DFT results

| Compound | Space group | Method | Result |
|---|---|---|---|
| CsRbKSb | F-43m, cubic | r²SCAN+rVV10 | net magnetization 0.00 μB/atom |
| SrCuO2 | Cmcm | HSE06, on the structure from r²SCAN+U | ε_inf 4.23 |